DFT results

When Sn6S3Te2Se in Cm, No. 8 is calculated with DFT (PBEsol), the transverse wave speed cT in a polycrystalline solid is 2.107 km/s and the elastic Debye temperature θD is 234.1 K.
When Cu4Sn2S2TeSe3 in P1, No. 1 is calculated with MACE-MPA-0 (machine-learned potential), the transverse wave speed cT in a polycrystalline solid is 1.794 km/s and the elastic Debye temperature θD is 209.2 K.
When Mg6SO3Se2 in P1, No. 1 is calculated with SevenNet-l3i5 (machine-learned potential), the transverse wave speed cT in a polycrystalline solid is 2.824 km/s and the elastic Debye temperature θD is 360.9 K.
When K2Na2MgZn3P4 in Fmm2, No. 42 is calculated with DFT (PBEsol), the transverse wave speed cT in a polycrystalline solid is 2.617 km/s and the elastic Debye temperature θD is 312.2 K.